CH3NH(a) → CH3N(a) + H(a) on the Al-terminated (110) face of Al3Ta
functional: rev-vdW-DF2
length of the breaking N-H bond in the transition state: 1.47 Å
magnitude of the imaginary frequency at the transition state in the rigid-slab approximation: 1402 cm⁻¹
net QTAIM charge on the adsorbate in the transition state: -1.43 e
ZPE correction to the forward barrier: -0.23 eV

aqueous C3H6NO2⁻, singlet; ligand, in any protonation state: L-alaninate
functional: ωB97M-V/SMD//B3LYP-D4 with no outer waters
partial charge on the most negative donor atom from intrinsic atomic orbital analysis: -0.79 e
partial charge on the most positive H atom from intrinsic atomic orbital analysis: 0.291 e

two-H O-vacancy complex in a-InGaZnO4 cooled at 270×10¹² K s⁻¹
functional: HSE06 (relaxed in HSE06)
remark: a learned potential made the glass; not checked against measurements; the RPA puts such levels lower in energy
σ of ε(+2/0) over sites: 0.14 eV
standard deviation of the (+2/0) charge transition level over sites, after any downhill hop in each charge state: 0.13 eV

Pbcn ZrO2 (111) slab in vacuum (5 cation layers), 2 oxygen per 48 Å² of each face exchanged for 2 fluorine apiece, indices for lattice parameters 5.0, 5.6 and 5.2 Å
functional: one-shot HSE06 on r2SCAN+rVV10 orbitals and geometries
remark: not checked against measurements; the Pbcn crystal isn't quite a minimum; the k-mesh can miss a band edge
ionization energy averaged over both surfaces: 9.72 eV
χ (mean of both faces): 3.48 eV
calculated energy gap (counting any surface states): 6.24 eV

α-cristobalite SiO2(101) with 4.9 F per nm², recoil ejection of F from the surface, kick along the outward normal to the F atom, which has 1 F-Si bond to the surface and is outermost, 1.63 nm² cell at 0 K
functional: r2SCAN+rVV10 on r2SCAN geometries
remark: not checked against measurements
rigid dissociation energy for loss of neutral F (no atoms relaxed): 7.10 eV

indium gallium oxide (amorphous, 1 In per 2 Ga), In atom (with a share of the trapped electrons; neighbours O at 2.13, 2.24 and 2.28 Å; nearest metal In at 2.94 Å; 1.91 Å from the defect) at an O vacancy (charge 0; the missing O was bonded to 4 In; nearest metals In at 1.9 Å, In at 2.1 Å, In at 2.2 Å, Ga at 3.3 Å and In at 3.6 Å)
functional: HSE06 ΔSCF on r2SCAN geometries
remark: not checked against measurements; a learned potential made the glass
In 3d core-level binding energy shift relative to the In average in the defect-free film: -0.02 eV

H3O⁺-assisted cleavage of the Si–O bond by HF in water for the Si(OSiH3)2F-OSiH3 cluster model of SiO2, associative mechanism, 3 additional explicit waters, preformed etchant complex at 1 mol/L
functional: ωB97M-V/C-PCM//B3LYP-D4
remark: this method missed its lab check
Gibbs free energy barrier at 25 °C (largest rise from the reactants or any preceding minimum): 82.1 kJ mol⁻¹
base-10 logarithm of the per-bond Eyring rate in s⁻¹ at 25 °C and a pre-associated etchant concentration of 1 mol L⁻¹: -1.6

surface step SiI* + H* → HI* + Si* over Si-terminated TaSi2(10-12)
functional: RPBE//rev-vdW-DF2
remark: not checked against measurements
reaction energy relative to isolated adsorbed species, without coadsorbate interactions: 1.22 eV

the gas-phase ion-pair formation e⁻ + AlFI → AlI⁺ + F⁻ + e⁻
functional: CCSD(T)//ωB97X-D3(BJ)
remark: not checked against measurements
thermochemical reaction threshold ΔE(0 K): 10.10 eV

the gas-phase dissociative ionization e⁻ + Se(NH2)(NEtMe) → Se(NH2)⁺ + NEtMe + 2 e⁻
functional: CCSD(T)//ωB97X-D3(BJ)
remark: not checked against measurements
thermochemical reaction threshold ΔE(0 K): 10.50 eV

bare WC(0001), ending in W, reaction SiMe3(NMe2) → C5H14NSi* + H* (by C-H scission; SiMe3(NMe2) = (dimethylamino)trimethylsilane), 0.88 nm² surface unit cell
functional: RPBE//r2SCAN+rVV10
remark: r2SCAN+rVV10 missed its lab check on barriers; a lower, reacted state exists
activation barrier relative to the adsorbed state: 0.54 eV

gallium zinc oxide (amorphous, 1 Ga per 1 Zn), O atom (neighbours Ga at 1.82 Å (which has 3 O), Zn at 1.88 Å (4 O), Zn at 1.93 Å (4 O); 3.35 Å from the defect) at an O vacancy (charge +1; the missing O was bonded to 2 Ga and 1 Zn; nearest metals Ga at 1.8 Å, Zn at 2.1 Å, Ga at 2.6 Å, Zn at 3.2 Å and Ga at 3.5 Å)
functional: HSE06 on r2SCAN geometries
remark: not checked against measurements; a learned potential made the glass; this form is never the stable one in HSE06
Fermi contact coupling A_iso of ¹⁷O: -49.4 MHz
¹⁷O HFC tensor principal value of least magnitude: -37.5 MHz
intermediate-magnitude principal component of the oxygen-17 hyperfine interaction: -38.3 MHz
largest-magnitude principal component of the oxygen-17 hyperfine interaction: -72.4 MHz

diamond cubic Si (space group Fd-3m), Te on Si's site next to a vacancy of Si, charge -1, spin 1/2, about Cs symmetry, nucleus: Si with 4 Si at 2.36 Å, 4.01 Å from the atom with the most spin, mean of 2 alike
functional: PBEsol on HSE06 geometries
integrated spin magnetization in the atom's Voronoi volume: 0.019 electrons

rs-GaN with 25 cation% Y, zero pressure, one Ga36Y12N48 SQS
functional: DFT (LDA)
remark: the same calculation in r2SCAN+rVV10 missed its lab check
ΔE vs. wurtzite (B4): 488.5 meV per formula unit

zinc-blende Si0.5Ge0.5, native Ge interstitial (Ge(i)), an ordered alloy, charge 0, atom: Si with 4 Ge at 2.38 to 2.57 Å and 3 Si at 2.89 to 2.93 Å, part of the defect
functional: DFT (r2SCAN)
remark: metastable, as the same atoms form a lower defect; leaves out electrons in basins with no nucleus
QTAIM atomic charge of Si in the ground state: 0.06 e
Si Bader charge variation ΔQ with respect to the perfect lattice: -0.29 e

NH2N(a) → NHN(a) + H(a) on the Mo(110) facet
functional: RPBE//rev-vdW-DF2
transition-state energy relative to the adsorbed reactant: 1.07 eV

BN (space group F-43m), interstitial W
functional: hybrid DFT (HSE06)
remark: a lower state may be missing; not converged with the cell's size; this method missed its lab check on levels
photoluminescence linewidth at room temperature for recombination of a conduction-band electron with the defect in charge state +1: 0.62 eV

amorphous phase of Al3Y, melt-quench model
functional: DFT-PBEsol
remark: a learned potential made the glass
density of states at the Fermi level: 0.49 states/(eV atom)
energy above the P63/mmc crystal: 0.192 eV/atom

CH(SiCl3)CHCHCHCH ring adsorbed on the Si-terminated (011) face of RhSi in the MnP structure (cell setting b < a < c)
functional: optB88-vdW//rev-vdW-DF2
remark: the same calculation in rev-vdW-DF2 missed its lab check on binding energies
ΔG of adsorption at 200 °C and a pressure of 10 Pa, harmonic adsorbate model: -0.23 eV
ΔG of adsorption at 300 °C and a pressure of 10 Pa, harmonic adsorbate model: 0.08 eV
ΔG of adsorption at 400 °C and a pressure of 10 Pa, harmonic adsorbate model: 0.38 eV

splitting of Si(CH3)2(OH)–OSi(OH)3 (a cluster mimicking low-k organosilica) at the Si–O bond by HF and H3O⁺ acting together in water, direct mechanism with no adduct intermediate, 3 additional explicit waters, preformed etchant complex at 1 mol/L
functional: ωB97M-V/SMD//B3LYP-D4
remark: this method missed its lab check; a lower path may exist
gas-phase electronic energy term in the Gibbs free energy barrier ΔG‡ at 25 °C: -15.1 kJ mol⁻¹
implicit solvation contribution to the free energy barrier at 25 °C: 26.3 kJ mol⁻¹
zero-point vibrational energy (ZPVE) contribution to the Gibbs energy of activation at 25 °C: 9.3 kJ mol⁻¹
thermal enthalpy part of the Gibbs energy barrier at 25 °C: -2.0 kJ mol⁻¹
activation entropy term −TΔS‡ at 25 °C: 58.7 kJ mol⁻¹

Ga2O3 in the amorphous phase, Ga atom (bonded to 5 O; 3.81 Å from the defect) at interstitial H (charge +1; as a hydroxyl; nearest metals Ga at 2.5 Å, Ga at 2.6 Å, Ga at 2.9 Å, Ga at 3.0 Å and Ga at 3.3 Å)
functional: DFT (r2SCAN)
remark: such values missed their lab check; a learned potential made the glass
⁷¹Ga quadrupolar coupling constant C_Q: 15.7 MHz
EFG asymmetry parameter η: 0.62

CH3CH* -> CH3C* + H* on δ-Ni2Si(100) with Ni termination, in the b < a < c setting
functional: harmonic transition-state theory on RPBE//rev-vdW-DF2
log₁₀ of the forward rate constant k_f (s⁻¹) at 200 °C: 6.1
log₁₀ of the forward rate constant k_f (s⁻¹) at 300 °C: 7.3
log₁₀ of the forward rate constant k_f (s⁻¹) at 400 °C: 8.2
log10 of the reverse rate coefficient in s⁻¹ per surface site at 300 °C, for unit coverages of the reacting species: 9.8

the reaction Ru(cymene)(chd)* + O* → Ru(chd)* + cyclo[C(CH(CH3)2)CH(O)CHC(CH3)CHCH]* on Ru(0001), chd: 1,3-cyclohexadiene, cymene: p-cymene
functional: harmonic transition-state theory on r2SCAN+rVV10//rev-vdW-DF2
remark: the same calculation in rev-vdW-DF2 missed its lab check on barriers; only an estimate, as no saddle converged
200 °C forward rate constant per site at unit coverages, log10(k/s⁻¹): -5.2
300 °C forward rate constant per site at unit coverages, log10(k/s⁻¹): -2.1
400 °C forward rate constant per site at unit coverages, log10(k/s⁻¹): 0.0
log10 of the reverse rate coefficient in s⁻¹ per surface site at 300 °C, for unit coverages of the reacting species: -12.5

AlH(CH3)Br* ⟶ AlH(CH3)* + Br* at the Al-terminated (110) facet of γ-phase TiAl
functional: rev-vdW-DF2
length of the breaking Al-Br bond in the transition state: 3.35 Å
magnitude of the imaginary frequency at the transition state in the rigid-slab approximation: 39 cm⁻¹
net QTAIM charge on the adsorbate in the transition state: -1.29 e
ZPE correction to the forward barrier: -0.01 eV